| Crystal | Functional | Remark | Activation barrier from the separately adsorbed reactants [eV] |
|---|---|---|---|
| elementary step CH3C(C)CHC(CH)CH3* + O* → CH3C(CH)CHC(C)CH2* + OH* on Ru(10-15) | optB88-vdW//rev-vdW-DF2 | the same calculation in rev-vdW-DF2 missed its lab check | 1.26 |
| elementary step CHCHCHCH* + O* → CHCHCHC* + OH* on Mo(110) | RPBE//rev-vdW-DF2 | - | 1.28 |